DFT results

tetragonal gamma-LiAlO2, sodium substitutional on lithium (NaLi), 1 out of 8 by HSE06@PBE => calculated maximum bandgap in the neighbourhood of the Fermi energy 6.255 eV, calculated electronic gap between occupied and empty levels 6.255 eV
ScGaN2 (Pmmn), (010) surface, 9.0 Å film by DFT-PBEsol => ionisation energy 4.27 eV
HfTiSi2 (#11) by DFT-PBE => average DOS within approximately ±0.2 eV of the Fermi level 0.272 states/eV per atom
MgCuAs (#129), selenium substitutional on arsenic (SeAs), 1 out of 8 by DFT-PBEsol => ΔE_sub 0.13 eV
LiBiO2 (#25), neutral oxygen vacancy (VO) (next to 2 Li), +4.5% biaxial strain in the (100) plane of the ordered structure, 32-atom supercell, referenced to the pure elements by DFT (LDA) (remark: doubtful: it includes the strain energy of another functional's geometry) => E_form 4.20 eV
hcp Cd by RPBE+D3 => average DOS within approximately ±0.4 eV of the Fermi level 0.236 states/eV per atom
Mg3ZnF8 (#71) by SevenNet-l3i5 (machine-learned potential) => formation enthalpy -3.27 eV per atom
In2Al2As3Sb (#25) by DFT-PBEsol => formation enthalpy -0.24 eV per atom
(110)-oriented rock-salt ScBi surface (#225), slab thickness = 14.7 Å by PET-MAD-S 1.6 (machine-learned potential) => surface energy σ 0.99 J/m2
Sn2SSe3 (#156), neutral selenium vacancy (VSe) (site 1 of 3), 24-atom supercell by PBE+D3(BJ) => calculated electronic gap between occupied and empty levels 0.144 eV
Ga2AlAs3 (#156) by DFT-PBE => cell parameter a 4.061 Å, unit-cell parameter c 9.943 Å
TiS, (10-10) film, ~8 Å thick by DFT (LDA) => average DOS within approximately ±0.2 eV of the Fermi level 1.232 states/eV per atom